First-principles data

| Crystal | System | Method | Remark | ω_harm [cm-1] |
|---|---|---|---|---|
| adsorbate-free Cu(111) | band of the antisymmetric C-H stretch of CH3 bonded to C (mixed with the antisymmetric C-H stretch of CH2 bonded to C and S; the lower in wavenumber of 2 such; one mode per cell) at the reacting site after the step EtSH → SEt* + H* (EtSH dissociates at a bond to H), 0.9 nm² cell | rev-vdW-DF2 | such values missed their lab check in r2SCAN+rVV10; the product may have lower forms | 2973 |